First-principles data

Formula & Symmetry & System & Method & Remark & Result \\
\hline
(111) L12 CoPt$_3$ surface & - & 4.4-Å-thick slab & optB86b-vdW & - & electron work function 5.69 eV \\
(11-20) Hg$_2$ZnTe$_3$ surface & P3m1 & 9.0-Å-thick slab & HSE12s & - & computed bandgap 1.66 eV \\
Mo2CoNiGe2 & Pmc21 & - & OFR2 & doubtful: it includes the strain energy of another functional's geometry & mixing energy relative to MoCoGe and MoNiGe in the Pnma structure 9.762 meV per atom \\
BaIrIn2 & Cmcm & - & GGA-PBEsol & - & enthalpy of formation -0.39 eV per atom \\
MgCd$_3$Zn$_2$O$_6$ & Pm & Cu$_{Zn}$ (site 1 of 2), 1-in-4 replacement & GGA-PBEsol & - & substitution energy 2.55 eV \\
(10-11) Nb$_7$Rh$_6$ surface & R-3m & 4.4-Å-thick slab & r2SCAN+SOC & doubtful: it includes the strain energy of another functional's geometry & surface energy γ 2.63 J m-2 \\
TiRu4Al3 & I4/mmm & neutral Al vacancy (site 2 of 2), 32-atom cell & rev-vdW-DF2 & - & D(E) averaged from about 0.4 eV below to about 0.4 eV above E$_F$ 0.780 states/eV per atom \\
LiAgHgSnS$_3$Te & P1 & - & LDA & doubtful: the gap is so narrow that the bands may be inverted & hole conductivity effective mass (directional harmonic mean) 0.175 m_e \\
ordered In$_{0.8}$Ga$_{0.2}$P$_{0.8}$As$_{0.2}$ & I-4m2 & V$_{In}^{×}$ (next to 4 P), vs. pure elements, 30 atoms/cell & GGA-PBEsol & doubtful & formation energy E$_f$ 4.23 eV \\
(100) MgPtIn surface & I4mm & 5.2-Å-thick slab & LDA & - & D(E) averaged from about 0.2 eV below to about 0.2 eV above E$_F$ 0.408 states/eV per atom \\
(11-20) Hf$_2$PdP$_2$ surface & P6$_3$/mmc & 7.8-Å-thick slab & rev-vdW-DF2 & - & electron work function 4.58 eV \\
AlB$_3$P$_2$As$_2$ & P3m1 & Se$_{P}$ (site 1 of 2), 1-in-8 replacement & LDA & doubtful: it includes the strain energy of another functional's geometry & substitution energy 1.72 eV \\
MnPt$_5$P & P4/mmm & Au$_{Pt}$ (11-fold site), 1-in-20 replacement & GGA-PBEsol & - & D(E) averaged from about 0.4 eV below to about 0.4 eV above E$_F$ 0.403 states/eV per atom; spin polarization near E$_F$ 35.50 %; largest atomic spin magnetic moment 3.979 μ_B \\
epsilon-titanium(II) oxide & - & Ag$_{Ti}$ (3-fold site), 1-in-18 replacement & PET-MAD-S 1.6 (machine-learned potential) & - & substitution energy 4.54 eV \\
(101) Pd$_3$CuIn$_2$ surface & P4/mmm & 9.2-Å-thick slab & HSE06 & - & electron work function 4.18 eV \\
(100) PdPtGe surface & I-4m2 & 9.9-Å-thick slab & rVV10 & - & electron work function 5.07 eV \\